DFT results

low-density a-InGaZnO4 model with ρ = 5.24 g·cm⁻³, In atom (bonded to 6 O; 3.83 Å from the defect) at an O vacancy holding two H (charge 0; as two H on metals; the missing O was bonded to 2 Ga and 1 Zn; nearest metals Ga at 1.9 Å, Zn at 2.1 Å, Ga at 2.2 Å, In at 3.4 Å and Ga at 3.7 Å)
functional: r²SCAN
remark: not checked against measurements; a learned potential made the glass; with the core hole its sign may differ
initial-state indium 1s core-electron binding energy minus its mean value in the film without defects: -0.05 eV
initial-state In 1s core-level binding energy shift relative to the same atom in the defect-free structure: 0.02 eV